First-principles data

Task: estimate the TM result for a 2D sheet of Sn$_2$VTiS$_8$ (P2/m) (N = 2 layers).
Answer: net magnetic moment 0.08 μB/atom

Task: estimate the HSE12s result for Al$_3$InSc$_2$N$_6$ (Pmm2).
Answer: computed widest gap near the Fermi level 2.618 eV and computed gap between filled and empty levels 2.618 eV

Task: estimate the PET-OMat-S (machine-learned potential) result for In2GaAlPAs3 (Fmm2, No. 42).
Answer: volume 25.7 Å³/atom

Q: What does DFT-r2SCAN give for neutral hydrogen in an interstitial position in CsGeO$_6$I (P312) (27-atom supercell, referenced to the pure elements)?
A: The formation energy is 0.00 eV.